## In<sub>4</sub>La<sub>3</sub>Ge in I4/mcm, #140
DFT (r2SCAN) results
calculated band gap: 0.0 eV

## MoSI in F-43m
hybrid DFT (HSE06) results
calculated band gap: 1.7 eV

## In<sub>5</sub>CuLa<sub>3</sub> in P-62m, #189
DFT-PBEsol results
density: 7.50 g/cm³
electronic density of states at the Fermi level N(E<sub>F</sub>): 0.51 per eV per atom

## Na4Mg4Bi3Sb in Pmc21
hybrid DFT (HSE06) results
calculated smallest direct gap: 0.90 eV